gaseous MnCp2 was studied in ωB97X-D3(BJ) (remark: a ground state's spin is unsure), where its permanent electric dipole moment (μ) equals 0.06 D. Within rev-vdW-DF2, gaseous Ti2(C3H9NSi)2(C5H4Me)2Cl2 (C3H9NSi has SMILES C[Si](C)(C)[N-2]) (from the crystal with space group P-421c, 4 formula units per primitive cell) is found to have a net dipole moment of 4.04 D, a mean distance between bonded titanium and chlorine atoms of 2.270 Å, a mean distance between bonded titanium and nitrogen atoms of 1.905 Å, a mean distance between bonded titanium and carbon atoms of 2.410 Å and a mean bridged Ti-Ti distance of 2.792 Å. Within ωB97M-V without VV10//ωB97X-D3(BJ), gaseous SnFI3 (name: fluorotriiodotin) is found to have a magnitude of the dipole moment of 1.91 D. gaseous SnH3(NCO) (name: trihydrido(isocyanato)tin) was studied in ωB97M-V without VV10//ωB97X-D3(BJ), where its magnitude of the dipole moment equals 3.61 D.